{"compound": "CsThCl5", "space_group": "Pnma", "method": "r2SCAN+rVV10", "volume [Å³ per atom]": 35.8}
{"compound": "Cd₃SbI₃", "space_group": "Pmm2, orthorhombic", "method": "r2SCAN+rVV10", "formation energy from the elements [eV per atom]": -0.45}
{"compound": "YRhB₂O₆", "space_group": "R-3, rhombohedral", "method": "r2SCAN+rVV10", "magnetic moment [μ_B/atom]": 0.00}
{"compound": "MgSiF₆ (magnesium fluosilicate)", "space_group": "I4/m, tetragonal", "method": "r2SCAN0", "magnetic moment [μ_B/atom]": 0.00}
{"compound": "AuPtOs₄Ta₂", "space_group": "I4/mmm, tetragonal", "method": "DFT-PBE", "density [g cm⁻³]": 20.34, "energy relative to competing phases [meV per atom]": 64, "E_coh per atom [eV per atom]": 7.49, "total DOS at the Fermi energy [per eV per atom]": 0.41}
{"compound": "KNa4Bi", "space_group": "P-3m1", "method": "a learned potential, on a structure that the potential relaxed and DFT didn't", "volume of the MLFF-optimized structure without DFT optimization [Å³ per atom]": 33.81, "E_f (MLIP energy and geometry, not DFT-relaxed) [eV per atom]": -0.206, "energy relative to competing phases from a machine-learning potential, on a geometry optimized with the potential but not with DFT [meV per atom]": 111}
{"compound": "Y2BiSe3I3", "space_group": "Pmmn", "method": "r2SCAN+D4", "magnetic moment [μ_B/atom]": 0.00}
{"compound": "InNaSe₂", "space_group": "R-3m, rhombohedral", "method": "a fit to the RPA's screening (on r2SCAN's bands)", "inverse screening length [Å⁻¹]": 1.19}
{"compound": "Ca3As2", "space_group": "P-4m2", "method": "DFT (r2SCAN)", "r2SCAN electronic dielectric constant": 5.48}
{"compound": "MgBe4S5", "space_group": "I-4", "method": "DFT (r2SCAN)", "density [g cm⁻³]": 2.31, "energy relative to competing phases [meV per atom]": 49, "E_coh per atom [eV per atom]": 4.43}
{"compound": "LiCoAsO₄ (lithium cobalt arsenate)", "space_group": "I-42d, tetragonal", "method": "hybrid DFT (HSE06)", "magnetic moment [μ_B/atom]": 0.00}
{"compound": "BaNa₂GeTe₄", "space_group": "I-42m, tetragonal", "method": "r2SCAN+rVV10", "magnetic moment [μ_B/atom]": 0.00}